Computed values

1. the gas-phase dissociative ionization e⁻ + FeCp(CO) → FeCp⁺ + CO + 2 e⁻: PBE0-D3(BJ)//ωB97X-D3(BJ) (remark: not checked against measurements) E$_{th}$ (thermochemical, 0 K) 8.43 eV
2. gas-phase ion-pair formation e⁻ + 1,3-C4F6 → C2F3⁺ + C2F3⁻ + e⁻, parent molecule: hexafluoro-1,3-butadiene: r²SCAN-D4//ωB97X-D3(BJ) (remark: not checked against measurements; a ground state's spin is unsure) E$_{th}$ (thermochemical, 0 K) 12.76 eV
3. gas-phase ion-pair formation e⁻ + ZnEt(SMe) → ZnEt⁺ + SMe⁻ + e⁻: r²SCAN-D4//ωB97X-D3(BJ) (remark: not checked against measurements) E$_{th}$ (thermochemical, 0 K) 8.62 eV
4. gas-phase ion-pair formation e⁻ + InEt2(hmds) → InEt(hmds)⁺ + C2H5⁻ + e⁻, hmds: bis(trimethylsilyl)amido: r²SCAN-D4//ωB97X-D3(BJ) (remark: not checked against measurements) E$_{th}$ (thermochemical, 0 K) 8.22 eV